DFT-r2SCAN predicts that SrCaGa4O8 [Imm2] has an rms displacement u_rms of Sr along [100] at T = 298 K of 0.103 angstrom, a root-mean-square displacement of strontium atoms along b at 298 K of 0.122 angstrom, a √⟨u_c²⟩ of Sr at 298 K of 0.115 angstrom, an rms displacement u_rms of Ca along [100] at T = 298 K of 0.093 angstrom, a root-mean-square displacement of calcium atoms along b at 298 K of 0.088 angstrom and a √⟨u_c²⟩ of Ca at 298 K of 0.088 angstrom.
DFT-r2SCAN predicts that SiPN3 [Cc] has an rms displacement u_rms of Si along [100] at T = 298 K of 0.054 angstrom, a root-mean-square displacement of silicon atoms along b at 298 K of 0.055 angstrom, a √⟨u_c²⟩ of Si at 298 K of 0.051 angstrom, an rms displacement u_rms of P along [100] at T = 298 K of 0.052 angstrom, a root-mean-square displacement of phosphorus atoms along b at 298 K of 0.053 angstrom and a √⟨u_c²⟩ of P at 298 K of 0.050 angstrom.
r2SCAN+U gives LiLa4NiO8 [Cmmm] an rms displacement u_rms of Ni along [100] at T = 298 K of 0.050 angstrom, a root-mean-square displacement of nickel atoms along b at 298 K of 0.081 angstrom, a √⟨u_c²⟩ of Ni at 298 K of 0.051 angstrom, an rms displacement u_rms of O along [100] at T = 298 K of 0.096 angstrom, a root-mean-square displacement of oxygen atoms along b at 298 K of 0.088 angstrom and a √⟨u_c²⟩ of O at 298 K of 0.100 angstrom.
r2SCAN+rVV10 gives magnesium hexafluoroantimonate [P-1] an rms displacement u_rms of Mg along [100] at T = 298 K of 0.101 angstrom, a root-mean-square displacement of magnesium atoms along b at 298 K of 0.094 angstrom, a √⟨u_c²⟩ of Mg at 298 K of 0.109 angstrom, an rms displacement u_rms of Sb along [100] at T = 298 K of 0.097 angstrom, a root-mean-square displacement of antimony atoms along b at 298 K of 0.091 angstrom and a √⟨u_c²⟩ of Sb at 298 K of 0.100 angstrom.